Simulation summary

Within r2SCAN, orthorhombic TiFeSn in Pnma is found to have a density of states at the Fermi energy including spin-orbit interaction of 0.39 per eV per atom.